First-principles data

Calculations on GaAl2PAs2 [P3m1] (-1.5% uniaxial strain along [0001]) with PBEsol+D3 yield an electron effective mass of 0.33 m_e.
With DFT-r2SCAN, we obtain for Ga5AlN6 [R3, no. 146] (uniaxial strain ε = +0.5% along [0001]) an electron effective mass of 0.21 m_e.
Calculations on 3C-SiC [F-43m] with DFT-r2SCAN yield an electron effective mass of 0.29 m_e. Measurements on it find an electron mass of 0.31 m_e (zincblende).
Calculations on InB5N6 [R32, no. 155] with PBE+D3(BJ) yield an electron effective mass of 1.00 m_e.